LAK on r2SCAN geometries predicts that a Ga atom (bonded to 4 O; 3.85 Å from the defect) at an O vacancy holding one H (charge +1; as H on metal; the missing O was bonded to 1 In, 1 Ga and 1 Zn; nearest metals Zn at 1.9 Å, In at 2.2 Å, Zn at 2.7 Å, Ga at 2.9 Å and In at 3.2 Å) in underdense amorphous InGaZnO4 of density 5.24 g/cm³ (remark: such values missed their lab check; a learned potential made the glass; the sign means little, as η is near 1) has a quadrupole interaction constant C_Q of the ⁷¹Ga nucleus of 17.2 MHz.

r²SCAN gives a Ga atom (bonded to 4 O; 3.79 Å from the defect) at interstitial H (charge -1; as a hydroxyl; nearest metals Ga at 2.0 Å, Ga at 2.5 Å, Ga at 2.5 Å, Ga at 3.1 Å and Ga at 3.7 Å) in Ga2O3 (amorphous) (remark: such values missed their lab check; a learned potential made the glass; metals trap two of the electrons, and in HSE06 such forms are almost never as stable as charge +1) a quadrupole interaction constant C_Q of the ⁷¹Ga nucleus of -17.1 MHz and an electric field gradient asymmetry parameter of 0.34.

HSE06 on r2SCAN geometries predicts that a Ga atom (bonded to 4 O; 3.99 Å from the defect) at interstitial H (charge -1; as H on metal; nearest metals In at 1.8 Å, In at 2.1 Å, In at 3.1 Å, In at 3.5 Å and In at 3.7 Å) in a-InGaO (In:Ga = 3:1) (remark: such values missed their lab check; a learned potential made the glass; usually not the lowest form at this charge) has a quadrupole interaction constant C_Q of the ⁷¹Ga nucleus of 18.2 MHz.

HSE06 on r2SCAN geometries gives a Ga atom (neighbours O at 1.85, 1.86, 1.87 and 1.91 Å; nearest metal Zn at 2.88 Å; 2.62 Å from the defect) at an O vacancy (charge +2; the missing O was bonded to 3 Ga; nearest metals Ga at 2.3 Å, Ga at 2.6 Å, Ga at 2.8 Å, Ga at 2.8 Å and Zn at 2.9 Å) in amorphous phase of In-Ga-Zn-O with 1:3:2 cation stoichiometry (remark: such values missed their lab check; a learned potential made the glass) a quadrupole interaction constant C_Q of the ⁷¹Ga nucleus of 27.3 MHz and an electric field gradient asymmetry parameter of 0.27.